Computed values

| crystal | symmetry | case | method | remark | result |
|---|---|---|---|---|---|
| free pair of neutral calcium and hafnium atoms | - | pair energy minus the sum of the isolated-atom energies, lowest state found | scalar-relativistic r2SCAN | not checked against measurements; lacks spin-orbit coupling, which matters here | interaction energy (2.8 Å apart) -0.639 eV |
| a-AlN | - | one Kr atom, energetically preferred site in one glass model, centered 0.79 Å from the nearest atom of the unperturbed network, closest approach Kr–Al at 2.55 Å | r2SCAN on r2SCAN+rVV10 geometries | not checked against measurements; a learned potential made the glass; bonds of the glass change | solution energy (from the free gas, negative if bound) 3.95 eV |
| bare Ru(0001) versus amorphous Si2N2O with 1.7 NH2, 3.4 OH and 3.4 NH per nm² | - | initial uptake of tricarbonyl(trimethylenemethane)ruthenium after the inhibitor (dimethylamino)trimethylsilane (100 Pa; a full layer wherever it stays), precursor partial pressure 10 Pa | transition-state theory on optB88-vdW//r2SCAN+rVV10 (no better than guessing on published processes) | r2SCAN+rVV10 missed its lab check on sticking probabilities; first steps on ideal surfaces, not a film's selectivity; one patch of a glass that a learned potential made; the slab has a lower form; this approach missed its lab check on selectivity; uptake on Ru(0001) is rough; uptake on Si2N2O is rough | log10 of the uptake rate on Ru(0001) over that on Si2N2O (150 °C) 15.3; log10 of the uptake rate on Ru(0001) over that on Si2N2O (250 °C) 12.1; log10 of the uptake rate on Ru(0001) over that on Si2N2O (350 °C) 9.9 |
| acidic Zr–O hydrolysis (cluster: Zr(OH)3-OZr(OH)3, model for: ZrO2, etchant: aq. H3O⁺) | - | 3 extra explicit H2O, [etchant] = 1 M, hydrolysis pathway | ωB97M-V/SMD//B3LYP-D4 | this method missed its lab check; the metal has fewer neighbors than in many solids, so may react far more easily than its film; the metal may hold too few waters; ωB97M-V's barriers on metals are below measured ones; forms with a further bridge, which can be much lower, were left out | gas-phase electronic part of the Gibbs energy barrier at 25 °C 91.2 kJ/mol; continuum solvation part of the Gibbs energy barrier at 25 °C -39.8 kJ/mol; zero-point part of the Gibbs energy barrier at 25 °C 2.7 kJ/mol; thermal enthalpy part of the Gibbs energy barrier at 25 °C -4.4 kJ/mol; entropic (-TΔS) part of the Gibbs energy barrier at 25 °C 8.4 kJ/mol |
| amorphous Si2N2O with 1.7 NH2, 3.4 OH and 3.4 NH per nm² | - | etch step (*NH)2(*O)SiF + HF(g) + H2O(g) → (*NH)2SiF2 + *OH + H2O(g) (HF breaking the Si-O back bond, with H2O as the proton's relay), at the Si that starts bonded to F at 1.59, O at 1.64, N at 1.69 and N at 1.71 Å, whose 1.64 Å bond breaks, 1.18 nm² cell | r2SCAN+rVV10 | not checked against measurements; its edge-sharing tetrahedra may be unusually reactive; one patch of a glass that a learned potential made; one site of one small amorphous model; the surface is metastable, as it has a lower form | reaction energy (from the separated reactants to the separated products) -0.83 eV; reaction energy (from the separated reactants to the adsorbed products, before desorption) -1.44 eV; desorption energy of the gaseous product 0.60 eV |
| Ge(111), with one Br on each top Ge atom | - | etch step (*Ge)2GeBr2 + HBr(g) → (*Ge)GeBr3 + *GeH (HBr breaking the Ge-Ge back bond; once the site has reacted with 1 Br2), 1.25 nm² cell | HSE06-D3(BJ)//r2SCAN+rVV10 | not checked against measurements; an adsorbed atom starts beneath the surface; includes the strain of a crowded layer; other bonds change too | reaction energy (from the separated reactants to the product) -1.37 eV |
| InGaZnO4 | P2/m | W on In's site next to interstitial F, with its cations ordered, in its lowest form at each charge | HSE06 | not checked against measurements | lowest principal value of the elastic dipole (positive if it expands the crystal) (charge +2, Fermi level at the valence band top) 4.8 eV; middle principal value of the elastic dipole (positive if it expands the crystal) (charge +2, Fermi level at the valence band top) 9.4 eV; highest principal value of the elastic dipole (positive if it expands the crystal) (charge +2, Fermi level at the valence band top) 18.1 eV |
| free-standing (001) slab of monoclinic (P21/c) HfO2 with 6 cation layers | - | 2×1 cell, bare, doped with 2 Y for Hf and 1 O vacancy per 53 Å² cell, dopants in the outermost cation layer | r2SCAN+rVV10 | not checked against measurements | mean effective coordination number of Y 4.65; mean bond length of Y 2.214 Å; mean Bader charge of Y 2.21 e; shortest distance from Y to Y 4.11 Å; shortest distance from Y to O vacancy 2.26 Å; mean change in the bond vectors far from the dopants 0.02 Å |
| pristine molybdenum (110) substrate | - | C atom (in C2H2; bonded to H and C, and to 3 Mo of the surface; one of 2 alike) of reacted C2H4 (split into C2H2 (on Mo) and 2 × H (on Mo)), 0.89 nm⁻² coverage | PBEsol ΔSCF on r2SCAN+rVV10 geometries | not checked against measurements; other products may be lower | core-level C 1s binding-energy shift (relative to C bonded to 2 H and C in gaseous C2H4, after adding the adsorbate-free surface's work function) -2.31 eV |
| the gas-phase dissociative electron attachment e⁻ + SiO(OH)2 → SiO(OH)⁻ + OH | - | - | B2GP-PLYP-D3(BJ)//ωB97X-D3(BJ) | not checked against measurements | thermochemical threshold energy at 0 K 2.87 eV |
| hydroxyl-terminated monoclinic HfO2(-111) with 2.3 terminal and 2.3 bridged OH per nm² | - | band of the bend of OH bonded to Hf (the higher in wavenumber of 2 such; one mode per cell) at the reacting site after the step O-H* + HfI4 → O-HfI3* + HI, in-plane cell area of 1.3 nm² | r2SCAN+rVV10 | such values missed their lab check in r2SCAN+rVV10; the product may have lower forms | harmonic wavenumber 709 cm-1; harmonic wavenumber with D in place of H 548 cm-1 |
| the reaction CH3NH* → CH2NH* + H* on Si-terminated Mo3Si(110) | - | - | r2SCAN+rVV10//rev-vdW-DF2 | not checked against measurements | reaction energy (each species adsorbed separately) 0.70 eV |
| Co | Fm-3m | B migration by the interstitial mechanism, ferromagnetic, under 1 bar each of B2H6 and H2, as if the solution stayed dilute and no compound formed | PBEsol + harmonic transition-state theory on rescaled RPBE geometries and vibrations | the same calculation in RPBE missed its lab check on diffusivities; beyond the dilute limit, so only a formal value | log10 of the permeability in atoms/(m s) (100 °C) 6.4; log10 of the permeability in atoms/(m s) (400 °C) 16.2; log10 of the permeability in atoms/(m s) (800 °C) 20.8 |
| bare Cu(111) | - | I atom (bonded to 3 Cu of the surface; one of 3 alike) of reacted SiI4 (split into ISi (on Cu) and 3 × I (on Cu)), coverage 1.14 per nm² | r2SCAN on r2SCAN+rVV10 geometries | other products may be lower | Bader charge of I (ground state) -0.30 e; Bader charge of I (with the core hole, counting its charge) 0.07 e; adsorbate's gain of Bader electrons with the core hole (which overstates the charge transfer) 0.76 |
| GaN:Se (P6₃mc) with [Se] = 6.1×10²⁰ cm⁻³ (1.39% of N sites) | - | periodic dopants in charge state q = 0, undoped lattice parameters from r2SCAN, w/o SOC | LAK on r2SCAN geometries | not checked against measurements | band velocity relative to the undoped band's (corrected for the array's band folding, at the Fermi surface) 0.99; spectral weight kept by the unfolded band (at the Fermi surface) 97 %; share of the band on Se (at the Fermi surface) 0.4 %; share of the band on the replaced atom before doping (at the Fermi surface) 0.9 % |
| Cl on the W site at the coincidence interface between tetragonal WSi2(110) and Ti-terminated TiN(111) | - | Γ = 1/0.71 atoms/nm², 4:9 interface supercell, twisted by 0.2°, TiN lattice strained 1.2% and 0.4% | r²SCAN | this method missed its lab check; an idealized interface, with no sites tried inside the TiN; the conductor would break within itself first | Rice-Wang change in the work of separation per solute atom (negative if embrittling) (solute on the TiN fracture surface) -5.36 eV; change in the work of separation per area (solute on the TiN fracture surface) -1.21 J/m² |
| intermediate in the aqueous cleavage of the Ga-N bond of Ga(OH)2(H2O)-NHGa(OH)2(H2O) (a cluster model of GaN) by NH2OH (by its O) | - | 3 further explicit waters, etchant at 1 mol/L, a path on which the metal first binds the new group; at this point: with the bond whole and a new group other than water on the metal | ωB97M-V/SMD//B3LYP-D4 | - | Ga-N Wiberg bond order (bond to the leaving group) 0.51; intrinsic atomic orbital charge on the central Ga 1.28 e; intrinsic atomic orbital charge on the leaving N -0.95 e |
| free pair of neutral argon and cadmium atoms | - | spin treatment: unrestricted, state: lowest found | scalar-relativistic r2SCAN | - | net number of unpaired spins (2.4 Å apart) 0.00; net number of unpaired spins (2.6 Å apart) 0.00; net number of unpaired spins (2.8 Å apart) 0.00; net number of unpaired spins (3 Å apart) 0.00; net number of unpaired spins (3.25 Å apart) 0.00; net number of unpaired spins (3.5 Å apart) 0.00 |
| an isolated pair of neutral Na and Mn atoms | - | lowest electronic state found, the interaction energy over the bare nuclei's repulsion | scalar-relativistic r2SCAN | not checked against measurements | screening function (2.8 Å apart) -0.000140 |
| gas-phase reaction SnCl3(OEt) → SnCl3 + OEt | - | - | a collision-limit estimate on PBE0-D3(BJ) | not checked against measurements | log10 of an upper bound on the high-pressure rate constant in s⁻¹ (200 °C) -11.2; log10 of an upper bound on the high-pressure rate constant in s⁻¹ (300 °C) -5.8; log10 of an upper bound on the high-pressure rate constant in s⁻¹ (400 °C) -2.0 |
| zinc-blende Si0.5Ge0.5 | - | Ni substitutional on Si (Ni_Si), ordered compound, not a random alloy, M_tot(q = -1) = 1 μB, M_tot(q = -2) = 2 μB | r²SCAN | the spin is unsure; such energies were too low in their lab check | vertical emission energy if radiative (electron capture at charge -1) 0.07 eV; vertical photoionization energy (electron release from charge -2) 0.21 eV; vertical emission energy if radiative (hole capture at charge -2) 0.57 eV; vertical photoionization energy (hole release from charge -1) 0.70 eV |
| the gas-phase dissociative electron attachment e⁻ + TiCpMe → TiMe + Cp⁻ | - | - | PBE0-D3(BJ)//ωB97X-D3(BJ) | not checked against measurements | thermochemical threshold energy at 0 K 2.48 eV |
| zinc-blende AlAs | F-43m | Sb on Al's site, charge +2, no free-carrier scattering | PBEsol (partly with r2SCAN force constants) + T-matrix and Boltzmann transport | the same calculation in r2SCAN missed its lab check on dopants that give free carriers; the defect's scattering is probably a little low; from a small supercell, whose images affect the defect strongly | threshold defect concentration (lowering the lattice thermal conductivity at 300 K by 10%) 4.4e+18 cm⁻³; threshold defect concentration (lowering the lattice thermal conductivity at 300 K by 50%) 6.3e+19 cm⁻³ |
| perovskite superlattice with SrTiO3 and BaTiO3 layered parallel to the (111) plane | - | alternating 1 and 1 cation layers, zero-stress cell, space group R3m, pseudocubic axes a ≤ b ≤ c, single domain, 0 K, constant strain | r2SCAN+rVV10 with PBEsol's Born charges and ε∞ | this method missed its lab check; functionals disagree over twofold along one direction; the cell is polar, so this may be a frozen ferroelectric's response; omits the quantum motion that keeps real SrTiO3 non-polar | mean static permittivity 108; static permittivity normal to the layers 60.6; static permittivity along a 108; static permittivity along b 108; static permittivity along c 108 |
| the gas-phase ion-pair formation e⁻ + Rh(NH2)(chd) → Rh(NH2)⁻ + chd⁺ + e⁻ | - | chd: 1,3-cyclohexadiene | ωB97M-V//ωB97X-D3(BJ) | not checked against measurements; the double hybrid and the other functionals disagree; spin-contaminated | thermochemical threshold energy at 0 K 9.91 eV |
| indium zinc oxide (amorphous, 1 In per 5 Zn) | - | O atom (bonded to 1 In and 3 Zn; 3.43 Å from the defect) at interstitial H (charge +1; as a hydroxyl; nearest metals Zn at 2.5 Å, Zn at 2.5 Å, Zn at 2.5 Å, Zn at 2.6 Å and Zn at 2.7 Å) | r²SCAN | not checked against measurements; a learned potential made the glass; without the cell's charged background, about 0.2 eV higher per unit of positive charge; with the core hole its sign may differ | initial-state O 1s binding-energy shift (relative to its element's mean in the defect-free film) 0.21 eV; initial-state O 1s binding-energy shift (relative to the same atom without the defect) 0.01 eV |
| a-Al2SiO5 | - | reaction Si-O + HF → Si-F + H-O of one molecule with one Si-O bond, averaged over 2 representative bonds | PBE0-D3(BJ) on r2SCAN+rVV10 geometries | barely checked against measurements; a learned potential made the glass; probably about 0.2 eV too low, to judge by coupled cluster on molecules; the search is unsure in glasses with a metal; the molecule may have easier ways to react; includes the molecule's move from another atom, where it may react more easily | activation barrier (from the molecule's lowest state beside the bond) 1.34 eV |
| single Cu adatom on bare wurtzite ZnO(10-10) | - | - | PBEsol | the same calculation in r2SCAN+rVV10 missed its lab check on metal adatoms | adsorption energy from the free atom (negative if bound) -1.933 eV |
| hydroxylated MgO(111), with 13.1 bridging OH per nm² | - | band of the umbrella of CH3 bonded to Si (3 modes per cell) at the reacting site after the step O-H* + SiMe3(NMe2) → O-SiMe3* + HNMe2, in-plane cell area of 0.9 nm² | rev-vdW-DF2 | such values missed their lab check in r2SCAN+rVV10; the product may have lower forms | harmonic wavenumber (intensity-weighted mean) 1220 cm-1 |
| pristine (110) facet of W | - | ordered monolayer of the thiol C12H10S (R-SH → RS* + ½ H2, R = biphenyl-4-yl), 3.54 × 10¹⁴ molecules/cm², 1 per cell | optB88-vdW on rev-vdW-DF2 geometries | not checked against measurements | reaction energy per molecule (from the uncoated surface and the gas, negative if favourable) -3.34 eV |
| a-Al2O3 (7.2 OH/nm²) | - | reaction O-H* + MoCp2H2 → O-MoH2(C5H5)* + CpH (MoCp2H2 = bis(cyclopentadienyl)dihydridomolybdenum) at a full inhibitor layer of acetic acid (bound by AcOH + OH* → C2H3O2* + H2O; 5.4 per nm²), less one molecule per cell,, A = 1.11 nm² per cell | r2SCAN+rVV10 | not checked against measurements; a higher saddle may lie on the way; an unconfirmed saddle; one patch of a glass that a learned potential made; the reference layer relaxed to a lower form; the slab has a lower form | transition-state energy (relative to the separated reactants) 3.17 eV; activation barrier (from the adsorbed state) 3.96 eV; shift of the transition-state energy by the inhibitor (inhibited less uninhibited surface, each at its best site) 2.56 eV |
| gas-phase dissociative attachment (e + SnCl4(NH3) → NH3 + SnCl4⁻) | - | - | PBE0-D3(BJ)//ωB97X-D3(BJ) | not checked against measurements | thermochemical threshold energy at 0 K -1.87 eV |